monoclinic barium calcium carbonate (space group P2₁/m, #11) was studied in r2SCAN meta-GGA, where its calculated band gap equals 5.40 eV. orthorhombic Ga(NH₂)F₂ (space group Imm2, #44) was studied in HSE06+D3, where its calculated band gap equals 6.47 eV.